Calculated properties

When Sr3CaSb2 (Immm) is calculated with r2SCAN+rVV10, the fraction of incident sunlight absorbed by an opaque specimen is 68 %, the daylight transmittance of a 10 nm film is 55 %, the width of the energy range where the principal components of Re ε differ in sign is 0.00 eV and the mean interband ε″ (800–2500 nm) is 3.7. When intermetallic CaMgSn (P-62m) is calculated with r²SCAN, the fraction of incident sunlight absorbed by an opaque specimen is 45 %, the daylight transmittance of a 10 nm film is 14 %, the width of the energy range where the principal components of Re ε differ in sign is 0.00 eV and the mean interband ε″ (800–2500 nm) is 3.0. We ran r²SCAN on Y4GaCSb (Cmcm) and found that its fraction of incident sunlight absorbed by an opaque specimen is 54 %, its daylight transmittance of a 10 nm film is 36 %, its width of the energy range where the principal components of Re ε differ in sign is 0.00 eV and its mean interband ε″ (800–2500 nm) is 22. We ran r2SCAN+rVV10 on barium rhodium arsenide (Ba2RhAs) (Amm2) and found that its fraction of incident sunlight absorbed by an opaque specimen is 56 %, its daylight transmittance of a 10 nm film is 29 %, its width of the energy range where the principal components of Re ε differ in sign is 0.00 eV and its mean interband ε″ (800–2500 nm) is 8.2. We ran r²SCAN on Cs2BaOs3O12 (R-3m) and found that its fraction of incident sunlight absorbed by an opaque specimen is 74 %, its daylight transmittance of a 10 nm film is 86 %, its width of the energy range where the principal components of Re ε differ in sign is 0.63 eV and its mean interband ε″ (800–2500 nm) is 3.1. We ran r²SCAN on gold tin iridium sulfide (AuSnIrS3) (Cmcm) and found that its fraction of incident sunlight absorbed by an opaque specimen is 61 %, its daylight transmittance of a 10 nm film is 33 %, its width of the energy range where the principal components of Re ε differ in sign is 0.00 eV and its mean interband ε″ (800–2500 nm) is 7.2. We ran r²SCAN on magnesium silver arsenide (MgAgAs) (Pnma) and found that its fraction of incident sunlight absorbed by an opaque specimen is 57 %, its daylight transmittance of a 10 nm film is 23 %, its width of the energy range where the principal components of Re ε differ in sign is 0.00 eV and its mean interband ε″ (800–2500 nm) is 4.2. We ran r²SCAN on calcium iron phosphide (CaFe2P2) (I4/mmm) and found that its fraction of incident sunlight absorbed by an opaque specimen is 49 %, its daylight transmittance of a 10 nm film is 25 % and its mean interband ε″ (800–2500 nm) is 24. We ran r2SCAN+rVV10 on intermetallic YbMg2Bi2 (P-3m1) and found that its fraction of incident sunlight absorbed by an opaque specimen is 63 %, its daylight transmittance of a 10 nm film is 44 %, its width of the energy range where the principal components of Re ε differ in sign is 0.00 eV and its mean interband ε″ (800–2500 nm) is 4.6. When CuSbSe2 (Pm) is calculated with r2SCAN+rVV10, the fraction of incident sunlight absorbed by an opaque specimen is 57 %, the daylight transmittance of a 10 nm film is 31 %, the width of the energy range where the principal components of Re ε differ in sign is 0.00 eV and the mean interband ε″ (800–2500 nm) is 13. We ran r2SCAN+rVV10 on strontium copper antimonide (Sr3Cu2Sb4) (C2/m) and found that its fraction of incident sunlight absorbed by an opaque specimen is 51 %, its daylight transmittance of a 10 nm film is 36 %, its width of the energy range where the principal components of Re ε differ in sign is 0.00 eV and its mean interband ε″ (800–2500 nm) is 27. When BaSn2As2 (R-3m) is calculated with r2SCAN+rVV10, the fraction of incident sunlight absorbed by an opaque specimen is 52 %, the daylight transmittance of a 10 nm film is 18 %, the width of the energy range where the principal components of Re ε differ in sign is 0.00 eV and the mean interband ε″ (800–2500 nm) is 8.8. When ZnGeAsP (R3m) is calculated with r²SCAN, the fraction of incident sunlight absorbed by an opaque specimen is 65 %, the daylight transmittance of a 10 nm film is 46 %, the width of the energy range where the principal components of Re ε differ in sign is 0.00 eV and the mean interband ε″ (800–2500 nm) is 3.2.